With DFT-r2SCAN, we obtain for Zr3O in P321, trigonal a heat of formation of -1.5 eV atom⁻¹.

Calculations on CsInSbTe in P-1, triclinic with r2SCAN+rVV10 yield a heat of formation of -0.7 eV atom⁻¹.

With r2SCAN+rVV10, we obtain for Li2Ca3Mg2Al2N6 in P2_1/c, monoclinic a heat of formation of -1.2 eV atom⁻¹.

Calculations on SrCu2ThS4 in P2/m, monoclinic with DFT-r2SCAN yield a heat of formation of -1.5 eV atom⁻¹.

With DFT-r2SCAN, we obtain for La2CuAlO6 in R-3, rhombohedral a heat of formation of -2.9 eV atom⁻¹.

With r2SCAN+rVV10, we obtain for CuInTe2 in I-42d a heat of formation of -0.3 eV atom⁻¹. In the lab, it shows a formation enthalpy of -107.1 kJ/mol.

With r2SCAN+rVV10, we obtain for InW3Te3 in P6_3/m, hexagonal a heat of formation of -0.1 eV atom⁻¹.

With r2SCAN+rVV10, we obtain for Sn3(SO4)2(SeO4)4 in P-3, trigonal a heat of formation of -1.1 eV atom⁻¹.